Computed values

1. Co in the Σ = 5 (310) symmetric tilt boundary of fcc Cu, tilt axis [001], 1.24 solute atoms per nm²: DFT (PBEsol) (remark: the same calculation in r2SCAN missed its lab check; the functionals disagree on the sign) segregation energy from its most stable site in bulk Cu (negative if bound) (most stable site) 0.17 eV